Computed values

[HSE06] Ge-I, substitutional Cd (Cd_Ge): shortest Cd–Ge bond length, q = 0 = 2.49 Å, Cd off-site displacement, q = 0 = 0.02 Å, shortest Cd–Ge bond length, q = -1 = 2.49 Å, Cd off-site displacement, q = -1 = 0.01 Å